Computed values

At the r2SCAN level, the (110) surface of La3InO6 (space group Cmc21) (ending in O over La) shows an outer atoms move out from slab middle (O) of -0.31 Å.
According to r2SCAN, the (110) face of LaAu (space group Cmcm) (top layer Au, then La) has an outer atoms move out from slab middle (Au) of -0.28 Å.